Simulation summary

## NiMn₁₁P₂₃N [P1, triclinic]
r2SCAN meta-GGA results
magnetic moment per atom: 0.00 μ_B/atom

## Ga₅CoO₉ [P1̄, triclinic]
r2SCAN meta-GGA results
magnetic moment per atom: 0.00 μ_B/atom

## Co7Ge2 [C2/m]
r2SCAN meta-GGA results
magnetic moment per atom: 1.20 μ_B/atom

## GaBe₂CuSe₄ [I4̄2m, tetragonal]
r2SCAN meta-GGA results
magnetic moment per atom: 0.00 μ_B/atom

## AuAgSe₄ [P2₁/m, monoclinic]
r2SCAN+rVV10 results
magnetic moment per atom: 0.00 μ_B/atom

## SnSiO₃ [P2/c, monoclinic]
DFT (PBEsol) results
magnetic moment per atom: 0.00 μ_B/atom

## NbBiCa₂O₆ [R3, rhombohedral]
r2SCAN meta-GGA results
magnetic moment per atom: 0.00 μ_B/atom

## LaAs [F-43m]
r2SCANh results
magnetic moment per atom: 0.00 μ_B/atom